According to LDA, PbAs₂S₂Te₂ (R-3m) has a computed minimum direct band gap of 0.315 eV.